Ti3V3C (Fd-3m) by DFT (r2SCAN) => per-atom electron population of the occupied Ti(3d) states 2.9, centroid of the occupied Ti 3d PDOS (EF = 0) -1.48 eV, per-atom electron population of the occupied V(3d) states 4.0, centroid of the occupied V 3d PDOS (EF = 0) -1.30 eV, per-atom electron population of the occupied C(2p) states 3.4, centroid of the occupied C 2p PDOS (EF = 0) -3.17 eV
B3 Co1 W3 (Cmcm) by DFT (r2SCAN) => per-atom electron population of the occupied W(5d) states 4.9, centroid of the occupied W 5d PDOS (EF = 0) -4.06 eV, per-atom electron population of the occupied Co(3d) states 7.9, centroid of the occupied Co 3d PDOS (EF = 0) -2.42 eV, per-atom electron population of the occupied B(2p) states 2.6, centroid of the occupied B 2p PDOS (EF = 0) -5.52 eV
Ag6SbBr12 (R-3) by r2SCAN+rVV10 => per-atom electron population of the occupied Ag(4d) states 9.8, centroid of the occupied Ag 4d PDOS (EF = 0) -3.04 eV, per-atom electron population of the occupied Sb(5s) states 1.9, centroid of the occupied Sb 5s PDOS (EF = 0) -8.26 eV, per-atom electron population of the occupied Sb(5p) states 2.2, per-atom electron population of the occupied Br(4p) states 5.4
Ag2 Au1 F1 (P4/mmm) by DFT (r2SCAN) => per-atom electron population of the occupied Ag(4d) states 9.9, centroid of the occupied Ag 4d PDOS (EF = 0) -3.87 eV, per-atom electron population of the occupied Au(5d) states 9.8, centroid of the occupied Au 5d PDOS (EF = 0) -4.20 eV, per-atom electron population of the occupied F(2p) states 5.7, centroid of the occupied F 2p PDOS (EF = 0) -4.97 eV
Ag1 Cl6 Eu1 K2 (R-3m) by r2SCAN+rVV10 => per-atom electron population of the occupied K(3p) states 6.0, centroid of the occupied K 3p PDOS (EF = 0) -13.20 eV, per-atom electron population of the occupied Ag(4d) states 9.8, centroid of the occupied Ag 4d PDOS (EF = 0) -2.27 eV, per-atom electron population of the occupied Eu(5d) states 1.7, per-atom electron population of the occupied Eu(4f) states 6.4
Cd1 F12 Na6 (R-3) by DFT (r2SCAN) => per-atom electron population of the occupied Cd(4d) states 9.7, centroid of the occupied Cd 4d PDOS (EF = 0) -5.68 eV, per-atom electron population of the occupied F(2p) states 5.6, centroid of the occupied F 2p PDOS (EF = 0) -2.13 eV
Mn3 Ni2 O24 P6 Sb1 (P1) by r2SCAN+U => per-atom electron population of the occupied Ni(3d) states 8.2, nickel 3d band centre (filled states only, valence band top at zero) -3.94 eV, per-atom electron population of the occupied Mn(3d) states 4.8, manganese 3d band centre (filled states only, valence band top at zero) -3.89 eV, per-atom electron population of the occupied Sb(5s) states 0.7, antimony 5s band centre (filled states only, valence band top at zero) -11.44 eV
P2 Pd7 Zn1 (I4/mmm) by DFT (r2SCAN) => per-atom electron population of the occupied Pd(4d) states 9.2, centroid of the occupied Pd 4d PDOS (EF = 0) -3.35 eV, per-atom electron population of the occupied Zn(3d) states 10, centroid of the occupied Zn 3d PDOS (EF = 0) -6.97 eV, per-atom electron population of the occupied P(3p) states 3.5, centroid of the occupied P 3p PDOS (EF = 0) -5.47 eV
Rh3H8 (Pm-3m) by DFT (r2SCAN) => per-atom electron population of the occupied Rh(4d) states 8.3, centroid of the occupied Rh 4d PDOS (EF = 0) -3.41 eV, per-atom electron population of the occupied H(1s) states 1.0, centroid of the occupied H 1s PDOS (EF = 0) -6.92 eV
C4H2BrIN2 (Pnma) by r2SCAN+rVV10 => per-atom electron population of the occupied I(5p) states 4.9, iodine 5p band centre (filled states only, valence band top at zero) -1.41 eV, per-atom electron population of the occupied Br(4p) states 5.0, bromine 4p band centre (filled states only, valence band top at zero) -2.51 eV
NbPtGa (F-43m) by DFT (r2SCAN) => per-atom electron population of the occupied Nb(4d) states 4.1, niobium 4d band centre (filled states only, valence band top at zero) -2.35 eV, per-atom electron population of the occupied Pt(5d) states 8.7, platinum 5d band centre (filled states only, valence band top at zero) -4.32 eV, per-atom electron population of the occupied Ga(4s) states 1.2, gallium 4s band centre (filled states only, valence band top at zero) -6.55 eV
Sb2 Tb1 (Cmce) by r2SCAN+rVV10 => per-atom electron population of the occupied Tb(5d) states 2.2, centroid of the occupied Tb 5d PDOS (EF = 0) -2.49 eV, per-atom electron population of the occupied Sb(5s) states 1.6, centroid of the occupied Sb 5s PDOS (EF = 0) -9.20 eV, per-atom electron population of the occupied Sb(5p) states 3.5, centroid of the occupied Sb 5p PDOS (EF = 0) -2.61 eV
Ag3 Al5 (Cm) by DFT (r2SCAN) => per-atom electron population of the occupied Ag(4d) states 9.8, centroid of the occupied Ag 4d PDOS (EF = 0) -5.69 eV, per-atom electron population of the occupied Al(3p) states 2.2, centroid of the occupied Al 3p PDOS (EF = 0) -4.29 eV
Ba3 Ir1 O9 Ru1 Yb1 (P6_3mc) by DFT (r2SCAN) => per-atom electron population of the occupied Ru(4d) states 5.6, ruthenium 4d band centre (filled states only, valence band top at zero) -4.90 eV, per-atom electron population of the occupied Ir(5d) states 6.6, iridium 5d band centre (filled states only, valence band top at zero) -3.97 eV, per-atom electron population of the occupied O(2p) states 5.0, oxygen 2p band centre (filled states only, valence band top at zero) -3.64 eV
K1 Na1 O2 Tl2 (Cm) by DFT (r2SCAN) => per-atom electron population of the occupied K(3p) states 5.9, potassium 3p band centre (filled states only, valence band top at zero) -13.62 eV, per-atom electron population of the occupied Tl(6s) states 1.5, thallium 6s band centre (filled states only, valence band top at zero) -4.49 eV, per-atom electron population of the occupied Tl(6p) states 1.0, thallium 6p band centre (filled states only, valence band top at zero) -1.96 eV
Bi1 Cl6 Cs1 Fe1 (C2) by r2SCAN+U+rVV10 => per-atom electron population of the occupied Cs(5p) states 6.0, cesium 5p band centre (filled states only, valence band top at zero) -7.10 eV, per-atom electron population of the occupied Bi(6s) states 2.0, bismuth 6s band centre (filled states only, valence band top at zero) -9.49 eV, per-atom electron population of the occupied Bi(6p) states 1.8, per-atom electron population of the occupied Fe(3d) states 6.2
Al1 Si1 W6 (Pm-3) by DFT (r2SCAN) => per-atom electron population of the occupied W(5d) states 5.1, centroid of the occupied W 5d PDOS (EF = 0) -3.27 eV, per-atom electron population of the occupied Al(3p) states 2.4, centroid of the occupied Al 3p PDOS (EF = 0) -4.07 eV, per-atom electron population of the occupied Si(3p) states 2.9, centroid of the occupied Si 3p PDOS (EF = 0) -4.87 eV
Ba3 La1 Nb2 O9 (P-3m1) by DFT (r2SCAN) => per-atom electron population of the occupied Ba(5p) states 5.9, centroid of the occupied Ba 5p PDOS (EF = 0) -14.44 eV, per-atom electron population of the occupied La(5d) states 1.3, centroid of the occupied La 5d PDOS (EF = 0) -5.57 eV, per-atom electron population of the occupied La(4f) states 0.3, centroid of the occupied La 4f PDOS (EF = 0) -4.77 eV
C2 Fe1 Gd1 (Amm2) by DFT (r2SCAN) => per-atom electron population of the occupied Gd(5d) states 2.0, centroid of the occupied Gd 5d PDOS (EF = 0) -3.54 eV, per-atom electron population of the occupied Gd(4f) states 7.1, centroid of the occupied Gd 4f PDOS (EF = 0) -5.01 eV, per-atom electron population of the occupied Fe(3d) states 6.6, centroid of the occupied Fe 3d PDOS (EF = 0) -2.61 eV
Ba1 Hg2 Rb2 Se4 (C2/m) by r2SCAN+rVV10 => per-atom electron population of the occupied Se(4p) states 5.1, selenium 4p band centre (filled states only, valence band top at zero) -1.45 eV
K3Hg2 (Immm) by DFT (r2SCAN) => per-atom electron population of the occupied K(3p) states 6.0, centroid of the occupied K 3p PDOS (EF = 0) -15.89 eV, per-atom electron population of the occupied Hg(5d) states 10, centroid of the occupied Hg 5d PDOS (EF = 0) -7.62 eV
Cs3 O12 S3 Yb1 (Cc) by DFT (r2SCAN) => per-atom electron population of the occupied S(3p) states 1.2, sulfur 3p band centre (filled states only, valence band top at zero) -5.93 eV, per-atom electron population of the occupied O(2p) states 4.9, oxygen 2p band centre (filled states only, valence band top at zero) -2.62 eV
Au1 Ge2 La1 (Cmcm) by DFT (r2SCAN) => per-atom electron population of the occupied La(5d) states 2.1, centroid of the occupied La 5d PDOS (EF = 0) -2.67 eV, per-atom electron population of the occupied La(4f) states 0.2, centroid of the occupied La 4f PDOS (EF = 0) -1.77 eV, per-atom electron population of the occupied Au(5d) states 9.5, centroid of the occupied Au 5d PDOS (EF = 0) -5.70 eV
Fe6 Ni5 Zn1 (Cmmm) by DFT (r2SCAN) => per-atom electron population of the occupied Fe(3d) states 6.7, centroid of the occupied Fe 3d PDOS (EF = 0) -2.97 eV, per-atom electron population of the occupied Ni(3d) states 8.8, centroid of the occupied Ni 3d PDOS (EF = 0) -2.40 eV, per-atom electron population of the occupied Zn(3d) states 9.9, centroid of the occupied Zn 3d PDOS (EF = 0) -7.68 eV
Sr2InAlTe5 (Cmc21) by r2SCAN+rVV10 => per-atom electron population of the occupied Te(5p) states 4.8, tellurium 5p band centre (filled states only, valence band top at zero) -1.82 eV
Au6 Sn1 Zn8 (R-3) by DFT (r2SCAN) => per-atom electron population of the occupied Au(5d) states 9.8, centroid of the occupied Au 5d PDOS (EF = 0) -5.19 eV, per-atom electron population of the occupied Zn(3d) states 10, centroid of the occupied Zn 3d PDOS (EF = 0) -7.52 eV, per-atom electron population of the occupied Sn(5s) states 1.7, centroid of the occupied Sn 5s PDOS (EF = 0) -7.73 eV
orthorhombic perovskite GdGaO3 by DFT (r2SCAN) => per-atom electron population of the occupied Ga(4p) states 0.7, gallium 4p band centre (filled states only, valence band top at zero) -3.30 eV, per-atom electron population of the occupied O(2p) states 4.9, oxygen 2p band centre (filled states only, valence band top at zero) -1.71 eV
Ba12 Ga1 S20 Si3 (Pm) by r2SCAN+rVV10 => per-atom electron population of the occupied S(3p) states 5.1, sulfur 3p band centre (filled states only, valence band top at zero) -1.87 eV
Al2 Mg1 Ru2 (P4/mbm) by DFT (r2SCAN) => per-atom electron population of the occupied Ru(4d) states 7.8, centroid of the occupied Ru 4d PDOS (EF = 0) -2.27 eV, per-atom electron population of the occupied Al(3p) states 2.2, centroid of the occupied Al 3p PDOS (EF = 0) -3.66 eV
La4 Pt1 Zn3 (P4/mmm) by DFT (r2SCAN) => per-atom electron population of the occupied La(5d) states 2.5, centroid of the occupied La 5d PDOS (EF = 0) -1.83 eV, per-atom electron population of the occupied La(4f) states 0.2, centroid of the occupied La 4f PDOS (EF = 0) -1.38 eV, per-atom electron population of the occupied Pt(5d) states 8.9, centroid of the occupied Pt 5d PDOS (EF = 0) -3.24 eV
Al2 La3 Sr1 (Pmc2_1) by DFT (r2SCAN) => per-atom electron population of the occupied La(5d) states 2.3, centroid of the occupied La 5d PDOS (EF = 0) -1.36 eV, per-atom electron population of the occupied La(4f) states 0.1, centroid of the occupied La 4f PDOS (EF = 0) -0.87 eV, per-atom electron population of the occupied Al(3p) states 2.4, centroid of the occupied Al 3p PDOS (EF = 0) -1.23 eV
C6H8N2O6 (P-1) by r2SCAN+rVV10 => per-atom electron population of the occupied N(2p) states 3.5, nitrogen 2p band centre (filled states only, valence band top at zero) -3.45 eV